Computed values

- B₄N₃Sb [Amm2], fixed B₄N₃As cell: PBEsol D(E) averaged from about 0.2 eV below to about 0.2 eV above E_F 0.088 states/eV per atom
- Hf₂PdAs₄ [P-4m2]: r2SCAN a-axis length 3.755 Å, lattice constant c 9.223 Å, volumetric mass density 9.742 g/cm^3, ⟨d_NN⟩ 2.614 Å, shortest Pd–neighbor distance in the first coordination shell 2.467 Å, maximum first-shell bond length around palladium 2.467 Å
- Au₂AgSn₄ [R-3m], at a pressure of 3 GPa: AM05 D(E) averaged from about 0.2 eV below to about 0.2 eV above E_F 0.395 states/eV per atom
- La2LuNiAl3Ge2 [Amm2], +2% uniaxial strain along [010]: MS-PBEl D(E) averaged from about 0.2 eV below to about 0.2 eV above E_F 0.484 states/eV per atom